Simulation summary

silver aluminum sulfide AgAlS2 (space group R-3m), -3.6% [1-100] uniaxial strain, lateral dimensions fixed / GGA-PBEsol / elastic strain energy 9.674 meV atom⁻¹ / applied uniaxial stress (σ > 0 for tension) -4.501 GPa
P2Se (space group P2_1/m), (001) plane strained biaxially by -0.75% / r²SCAN+D3(BJ) / elastic strain energy 1.038 meV atom⁻¹ / mean biaxial stress (tension positive) -1.062 GPa
gallium selenide Ga2Se3 (space group I4_1md), (001) plane strained biaxially by -1.2% / GGA-PBEsol / elastic strain energy 1.863 meV atom⁻¹ / mean biaxial stress (tension positive) -0.927 GPa
yttrium aluminum nitride Y2AlN3 (space group Immm), (010) plane strained biaxially by +1.6% / LDA / elastic strain energy 8.035 meV atom⁻¹ / mean biaxial stress (tension positive) 6.111 GPa